| Formula | Symmetry | Method | Density [g/cm³] | Energy above competing phases [meV/atom] | Cohesive energy [eV/atom] |
|---|---|---|---|---|---|
| OsTiLaO6 | #10 | r²SCAN | 6.56 | 21 | 6.38 |